First-principles data

gallium(III) telluride [R-3m, rhombohedral]
functional: LDA
V/N: 25.4 Å³ per atom